DFT results

According to r2SCAN, the (10-10) surface of NiIn6Bi2 (space group P-62m) (13.8 Å film) has a surface energy of 0.33 J/m2. According to HSE06, the (10-10) surface of Zn2Al7 (space group P-31m) (8.5 Å film) (remark: doubtful: it includes the strain energy of another functional's geometry) has a surface energy of 0.91 J/m2. At the HSE12s level, the (11-20) surface of Sc4PtNi3 (space group R-3m) (6.7 Å film) (remark: doubtful: it includes the strain energy of another functional's geometry) shows a surface energy of 1.38 J/m2. At the r2SCAN level, the (100) surface of CuInSn (space group P4/nmm) (11.2 Å film) shows a surface energy of 0.65 J/m2. According to MS0, the (111) surface of Ca2Rh (space group Fm-3m) (15.7 Å film) (remark: doubtful: it includes the strain energy of another functional's geometry) has a surface energy of 0.54 J/m2. According to PET-OMat-S (machine-learned potential), the (010) surface of CaAuInGa (space group Cmc21) (5.3 Å film) has a surface energy of 0.62 J/m2. At the PET-OMat-S (machine-learned potential) level, the (010) surface of W3Ag (space group Immm) (6.6 Å film) shows a surface energy of 2.38 J/m2. According to MACE-MPA-0 (machine-learned potential), the (100) surface of Hf2N2O (space group C2/m) (17.7 Å film) has a surface energy of 1.55 J/m2.